1. CH adsorbed on the mixed aluminum/scandium-terminated (111) face of Al$_{3}$Sc already covered with 12.1 nitrogen atoms per square nanometer, slab area 1.16 × 10⁻¹⁴ cm² per cell: RPBE//rev-vdW-DF2 (remark: the same calculation in rev-vdW-DF2 missed its lab check on clean surfaces; the surface itself rearranges; the layer rearranges into a higher form than its reference, and a lower one may exist; the layer has a lower arrangement that the search missed; may include a further rebuilding of the surface) formation energy relative to CH$_{4}$(g) and H$_{2}$(g) 0.28 eV, adsorption energy difference from the bare surface (positive if weaker) -1.45 eV
2. gallium on the aluminum site near the Al$_{2}$O$_{3}$/GaN(0001) interface, 4.8 Å into the amorphous Al2O3 from interface 1, the Ga face, (0001), of GaN against Al2O3, at a site bonded to 4 O, Fermi level at the VBM of GaN, against α-Ga and fcc Al: DFT-HSE06 (remark: one site in one model; a hybrid's energy for a metal is a doubtful reference; not checked against measurements) formation energy (q = 0) 2.73 eV, formation energy (q = -1) 6.63 eV, formation energy (q = -2) 9.59 eV
3. CH$_{3}$CHI adsorbed on the Ir(111) surface with 3.1 preadsorbed acetylacetonate ligands per nm², 1.61 nm² cell, acac: acetylacetonate: rev-vdW-DF2 (remark: this method missed its lab check on clean surfaces; the layer rearranges into a higher form than its reference, and a lower one may exist; the layer has a lower arrangement that the search missed; the search may have missed a lower arrangement of the layer) formation energy (gas-phase references: CH$_{4}$, HI, H$_{2}$) 1.91 eV
4. H atom on the mixed Al/Rh-terminated RhAl(110) surface bearing 3.0 PF$_{3}$/nm², slab area 1.01 × 10⁻¹⁴ cm² per cell: optB88-vdW//rev-vdW-DF2 (remark: the same calculation in rev-vdW-DF2 missed its lab check on clean surfaces) formation energy with H$_{2}$(g) as the reference state -0.40 eV, adsorption energy difference from the bare surface (positive if weaker) 0.03 eV
5. a Ga vacancy near the interface of SiO2 on GaN(1-100), 6.2 Å into the GaN from interface 2, at a site bonded to 4 N, Fermi level at the VBM of GaN, against α-Ga: HISS (remark: one site in one model; a broken-symmetry spin state; a hybrid's energy for a metal is a doubtful reference; not checked against measurements) formation energy (q = +1) 6.77 eV
6. a Ge vacancy near the interface of SiO2 on Si0.75Ge0.25(110) strained to Si, 4.8 Å into the Si0.75Ge0.25 from interface 1, at a site bonded to 1 Ge + 3 Si, Fermi level at the VBM of Si0.75Ge0.25, against Ge: HISS (remark: one site in one model; not checked against measurements) formation energy (q = +1) 4.12 eV, formation energy (q = -2) 5.55 eV
7. H_i near the interfaces of the Hf$_{0.5}$Zr$_{0.5}$O$_{2}$/SiO$_{2}$/Si(001) stack, 1.7 Å into the amorphous SiO2 from interface 2, the first interface of SiO2 with Hf0.5Zr0.5O2, bonded to 1 O at charge +1, bonded to 2 Hf at charge -1, Fermi level at the VBM of Si, against H2 molecules: DFT-r2SCAN (remark: one site in one model; its depth differs with its charge; not checked against measurements) formation energy (q = -1) 0.47 eV
8. adsorbed CH$_{3}$N(CH$_{2}$)CHCH on Co/Si-terminated CoSi$_{2}$(110): r2SCAN+rVV10//rev-vdW-DF2 (remark: the same calculation in rev-vdW-DF2 missed its lab check) formation energy (gas-phase references: CH$_{4}$, NH$_{3}$, H$_{2}$) 3.81 eV
9. H atom in an interstitial position near the boundary between orthorhombic HfO$_{2}$(100) and amorphous SiO$_{2}$, 2.8 Å into the amorphous SiO2 from interface 2, bonded to 1 O at charge +1, bonded to 1 Hf + 1 Si at charge -1, Fermi level at the VBM of orthorhombic HfO2, against H2 molecules: HISS (remark: one site in one model; its depth differs with its charge; not checked against measurements) formation energy (q = +1) -4.72 eV, formation energy (q = -1) 5.32 eV
10. atomic H coadsorbed with 10.3 preadsorbed B atoms per nm² on Rh(211), slab area 1.07 × 10⁻¹⁴ cm² per cell: r2SCAN+rVV10//rev-vdW-DF2 (remark: the same calculation in rev-vdW-DF2 missed its lab check on clean surfaces; the slab's lower magnetic state isn't used) formation energy with H$_{2}$(g) as the reference state -0.83 eV, adsorption energy difference from the bare surface (positive if weaker) -0.15 eV
11. HfH(NH2)Cp adsorbed on Hf/N-terminated HfN(100): optB88-vdW//rev-vdW-DF2 (remark: the same calculation in rev-vdW-DF2 missed its lab check) E$_{form}$ using solid Hf and CH$_{4}$, NH$_{3}$ and H$_{2}$ gases as references 1.64 eV
12. Al(CH3)F adsorbed on Al-terminated D023-ZrAl3(110): rev-vdW-DF2 (remark: this method missed its lab check) E$_{form}$ using solid Al and CH$_{4}$, HF and H$_{2}$ gases as references -1.92 eV
13. Al(iPr-amd)Cl adsorbed on Al/Cu-terminated θ-CuAl2(101), iPr-amd: N,N'-diisopropylacetamidinate: rev-vdW-DF2 (remark: this method missed its lab check) formation energy (reference states: Al(s), CH$_{4}$(g), NH$_{3}$(g), HCl(g), H$_{2}$(g)) 3.18 eV
14. an O vacancy near the interface of amorphous La2O3 on amorphous SiO2, 4.4 Å into the amorphous SiO2 from interface 1, at a site bonded to 2 Si, Fermi level at the VBM of amorphous La2O3, against O2 molecules: HISS (remark: one site in one model; not checked against measurements) formation energy (q = 0) 5.89 eV
15. Ru(CH$_{3}$C(CH)C(CH$_{2}$)CH$_{3}$) bound to the mixed Al–Ru termination of RuAl(110): r2SCAN+rVV10//rev-vdW-DF2 (remark: the same calculation in rev-vdW-DF2 missed its lab check; some starts fell apart, so it may be short-lived; the slab's lower magnetic state isn't used) formation energy relative to Ru(s), CH$_{4}$(g) and H$_{2}$(g) 5.90 eV
16. V_N near the Si$_{2}$N$_{2}$O/Si(001) interface, d = 1.4 Å into a-Si$_{2}$N$_{2}$O from interface 1, 3 Si nearest neighbors, E$_{F}$ − E$_{V}$(Si) = 0, N$_{2}$-molecule chemical potential: DFT-HSE06 (remark: one site in one model; includes a wider rearrangement of the stack; not checked against measurements) formation energy (q = -1) 4.32 eV